r2SCAN gives Th2Zn2In (Cmmm) a density of 9.71 g/cm³, an energy above competing phases of -13 meV/atom, a cohesive energy of 3.82 eV/atom and a states at Fermi level of 0.65 per eV per atom.

r2SCAN predicts that Sr$_{2}$BiV$_{3}$O$_{11}$ (P-1, triclinic) has a density of 4.82 g/cm³, an energy above competing phases of -1 meV/atom and a cohesive energy of 5.72 eV/atom.

r2SCAN+D4 predicts that Sb$_{4}$Se$_{2}$S (R-3m, rhombohedral) has a density of 5.72 g/cm³, an energy above competing phases of 32 meV/atom and a states at Fermi level of 0.02 per eV per atom.

r2SCAN gives wolframite-type magnesium tungstate a density of 6.89 g/cm³, an energy above competing phases of -99 meV/atom and a cohesive energy of 6.16 eV/atom. Experiment gives MgWO4 (P2/c) a density of 6.89 g/cm³.

r2SCAN predicts that Sr$_{2}$V$_{3}$O$_{9}$ (Cc, monoclinic) has a density of 4.23 g/cm³, an energy above competing phases of -3 meV/atom and a cohesive energy of 6.04 eV/atom.

r2SCAN predicts that Y$_{3}$InO$_{6}$ (R-3, rhombohedral) has a density of 5.48 g/cm³, an energy above competing phases of 9 meV/atom and a cohesive energy of 6.54 eV/atom.

r2SCAN+rVV10 gives FeIrO$_{4}$ (I4$_{1}$md, tetragonal) a density of 8.45 g/cm³, an energy above competing phases of 13 meV/atom and a cohesive energy of 5.21 eV/atom.

r2SCAN predicts that SmHf$_{2}$N$_{3}$ (I4/mmm, tetragonal) has a density of 11.73 g/cm³, an energy above competing phases of 157 meV/atom and a states at Fermi level of 0.21 per eV per atom.